Formula; Case; Method; Remark; Result
a-SiO2 slab with 4.1 surface OH per nm²; "reaction O-H* + MoCl5 → O-MoCl4* + HCl at a full inhibitor layer of acetic acid (bound by AcOH + OH* → C2H3O2* + H2O; 3.4 per nm²), A = 1.45 nm² per cell"; r2SCAN+rVV10; "not checked against measurements; one patch of a glass that a learned potential made; the slab has a lower form"; "TS energy relative to separated reactants 1.33 eV; activation barrier from the adsorbed state 2.51 eV; shift of the transition-state energy by the inhibitor, inhibited less uninhibited surface, each at its best site 1.74 eV; E(adsorbed products) − E(separated reactants) -0.06 eV; overall reaction energy, separated reactants to separated products 0.45 eV"
clean tungsten (110) surface; "reaction MoOCl4 → MoOCl3* + Cl* at a full inhibitor layer of aniline (bound by aniline → C6H6N* + ½ H2; 2.0 per nm²), less one molecule per cell,, A = 1.48 nm² per cell"; r2SCAN+rVV10; not checked against measurements; "TS energy relative to separated reactants -6.69 eV; activation barrier from the adsorbed state 0.24 eV; E(adsorbed products) − E(separated reactants) -7.31 eV"
amorphous Si3N4 with surface densities of 4.3 NH2 and 4.3 NH per nm²; "reaction N-H* + MoO2(acac)2 → N-MoO2(acac)* + Hacac (MoO2(acac)2 = bis(acetylacetonato)dioxomolybdenum) at a full inhibitor layer of acetylacetone (enol) (bound by Hacac + NH2* → C5H7O2* + NH3; 3.4 per nm²), A = 1.16 nm² per cell"; optB88-vdW//r2SCAN+rVV10; "not checked against measurements; from a constrained structure, not a true saddle; its edge-sharing tetrahedra may be unusually reactive; one patch of a glass that a learned potential made; the slab has a lower form"; "TS energy relative to separated reactants 3.43 eV; shift of the transition-state energy by the inhibitor, inhibited less uninhibited surface, each at its best site 4.08 eV"
a-Al2O3 slab with 7.2 surface OH per nm²; "reaction O-H* + WCl5 → O-WCl4* + HCl at a full inhibitor layer of aniline (bound by aniline + OH* → C6H6N* + H2O; 4.5 per nm²), A = 1.11 nm² per cell"; optB88-vdW//r2SCAN+rVV10; "not checked against measurements; from a constrained structure, not a true saddle; one patch of a glass that a learned potential made; the slab has a lower form"; "TS energy relative to separated reactants 2.50 eV; activation barrier from the adsorbed state 3.09 eV; shift of the transition-state energy by the inhibitor, inhibited less uninhibited surface, each at its best site 3.90 eV"
a-HfO2 slab with 6.7 surface OH per nm²; "reaction O-H* + MoCl5 → O-MoCl4* + HCl at a full inhibitor layer of butylphosphonic acid (bound by BuPO3H2 + OH* → PC4H10O3* + H2O; 3.3 per nm²), less one molecule per cell,, A = 1.19 nm² per cell"; rev-vdW-DF2//r2SCAN+rVV10; "not checked against measurements; from a constrained structure, not a true saddle; one patch of a glass that a learned potential made"; "TS energy relative to separated reactants -0.64 eV; activation barrier from the adsorbed state 0.54 eV; shift of the transition-state energy by the inhibitor, inhibited less uninhibited surface, each at its best site 0.99 eV"
GeS2 (amorphous); reaction Ge-S + H2O → Ge-OH + H-S of one molecule with one Ge-S bond, arithmetic mean across 3 typical bonds; PBE0-D3(BJ) on r2SCAN+rVV10 geometries; "barely checked against measurements; a learned potential made the glass; probably about 0.2 eV too low, to judge by coupled cluster on molecules; a higher saddle may lie on the way; at some sites a higher saddle may lie on the way"; ETS (vs. free gas + empty glass) 0.85 eV
clean ruthenium (0001) surface; "reaction [C2H3O2]* + HfCp(OMe)3 → OMe* + [C2H3O2]Hf(C5H5)(OMe)2* (HfCp(OMe)3 = (cyclopentadienyl)trimethoxohafnium) at a full inhibitor layer of acetic acid (bound by AcOH → C2H3O2* + ½ H2; 7.6 per nm²), A = 1.57 nm² per cell"; rev-vdW-DF2//r2SCAN+rVV10; "not checked against measurements; from a constrained structure, not a true saddle; its electronic state is in doubt"; "TS energy relative to separated reactants 4.94 eV; activation barrier from the adsorbed state 5.38 eV"
O-covered TiN(111) (1 ML O in the sites the next N layer would occupy), 1/3 of the O carrying H; reaction O-H* + MoF6 → O-MoF5* + HF, A = 0.93 nm² per cell; r2SCAN+rVV10; this method missed its lab check on barriers; TS energy relative to separated reactants -0.97 eV